Calculated properties

Within PET-MAD-S 1.6 (machine-learned potential), cubic diamond (C) ((001) biaxial strain, ε = +1%) is found to have an energy relative to the unstrained cell of 3.605 meV/atom and a mean in-plane stress, positive in tension of 10.32 GPa.
Within SevenNet-0 (machine-learned potential), antifluorite Rb₂S ((001) biaxial strain, ε = -1.6%) is found to have an energy relative to the unstrained cell of 1.959 meV/atom and a mean in-plane stress, positive in tension of -0.492 GPa.
Within MACE-MPA-0 (machine-learned potential), BN (F-43m) (-0.5% biaxial strain in the (001) plane) is found to have an energy relative to the unstrained cell of 0.693 meV/atom and a mean in-plane stress, positive in tension of -3.777 GPa.
Within rigid-ion Morse (force field), MgZnO2 (P3m1) (+4.5% uniaxial strain along [0001], other dimensions held) is found to have an energy relative to the unstrained cell of 11.46 meV/atom and a uniaxial stress, positive in tension of 6.984 GPa.
rhombohedral Al₄C₃ (uniaxial [0001] strain of +2.4%, laterally clamped) was studied in DFT (r2SCAN), where its energy relative to the unstrained cell equals 7.488 meV/atom and its uniaxial stress, positive in tension equals 8.689 GPa.
Sn2GeSi (P-4m2) (+1% uniaxial strain along [001]) was studied in RPBE, where its energy relative to the unstrained cell equals 0.524 meV/atom and its uniaxial stress, positive in tension equals 0.601 GPa.
rhombohedral BaTiO₃ (-3% [0001] uniaxial strain) was studied in PET-MAD-S 1.6 (machine-learned potential), where its energy relative to the unstrained cell equals 8.988 meV/atom and its uniaxial stress, positive in tension equals -7.643 GPa.
tetragonal SiS₂ ((001) in-plane biaxial strain of -4.5%, no out-of-plane cell relaxation) was studied in DFT (r2SCAN), where its energy relative to the unstrained cell equals 18.79 meV/atom and its mean in-plane stress, positive in tension equals -3.224 GPa.
Within MACE-MPA-0 (machine-learned potential), sphalerite (ZnS) ((001) biaxial strain, ε = +2%) is found to have an energy relative to the unstrained cell of 3.772 meV/atom and a mean in-plane stress, positive in tension of 1.495 GPa.
Within PET-OMat-S (machine-learned potential), cubic Laves phase HfZn₂ ((001) biaxial strain, ε = +0.8%) is found to have an energy relative to the unstrained cell of 1.324 meV/atom and a mean in-plane stress, positive in tension of 1.587 GPa.